Simulation summary

compound & symmetry & system & functional & remark & result \\
\hline
LiLaCdSbAs & Pmmm, #47 & 1 + 1 superlattice & PET-OMAD-S (machine-learned potential) & - & energy of formation -0.65 eV per atom \\
RuPtIr2Co2 & Pm & 2 + 2 superlattice & DFT-LDA & - & energy of formation 0.05 eV per atom \\
HfTiNb$_2$N$_4$ & P2/m, #10 & - & SevenNet-0 (machine-learned potential) & - & energy of formation -1.39 eV per atom \\
Sr$_2$TaSnO$_6$ & P4/mmm, #123 & - & DFT-LDA & - & density of states within about 0.4 eV of the Fermi level 0.246 states/eV per atom \\
KLaHfTiO6 & Pmm2 & 2 + 2 superlattice & optB88-vdW & doubtful & hole mass (harmonic mean over directions) 1.855 m_e \\
Mn$_6$Hg$_2$CN & P4/mmm, #123 & - & DFT (PBE) & doubtful & largest spin moment on one atom 3.201 μB \\
SnGeSeS & Pm, #6 & - & rVV10 & - & hole mass (harmonic mean over directions) 0.421 m_e \\
FeBr$_2$ & - & 2D slab & SevenNet-0 (machine-learned potential) & doubtful: it includes the strain energy of another functional's geometry & energy of formation -0.56 eV per atom \\
NbWMo$_2$C$_2$Si$_2$ & P3m1, #156 & 1 + 1 superlattice & DFT (PBEsol) & - & energy of formation -0.19 eV per atom \\
KCuMnS$_2$ & I$\bar{4}$m2, #119 & - & optB86b-vdW+U & - & largest spin moment on one atom 4.463 μB \\
Pb$_2$SSe & P3m1, #156 & - & vdW-DF-cx & doubtful: it includes the strain energy of another functional's geometry & energy of formation -0.60 eV per atom \\
TiTa$_2$VC$_2$ & Pm, #6 & - & DFT (PBEsol) & doubtful: it includes the strain energy of another functional's geometry & energy of formation -0.60 eV per atom \\